Simulation summary

| Formula | Symmetry | Method | Calculated E$_{gap}$ [eV] |
|---|---|---|---|
| CaLaSe2 | R-3m | hybrid DFT (HSE06) | 0.0 |
| RaMg2SeS2 | Immm | HISS | 3.3 |